| compound | symmetry | method | surface energy [J/m2] |
|---|---|---|---|
| hexagonal NbLiO$_{2}$(0001) surface | P6$_{3}$/mmc | r2SCAN | 1.1 |